DFT results

According to RPBE on rescaled PBEsol geometries, a large single-layer 2D island on the (100) terrace of TiN [Fm-3m, #225] (unreconstructed surface, 2D Wulff shape from step edges parallel to [010] and [011], T = 0 K) (remark: the same calculation in r2SCAN+rVV10 missed its lab check) has an island aspect ratio (maximum width/minimum width) of 1.41, a relative contribution of step edges parallel to [010] to the island perimeter of 100 % and a relative contribution of step edges parallel to [011] to the island perimeter of 0.0 %.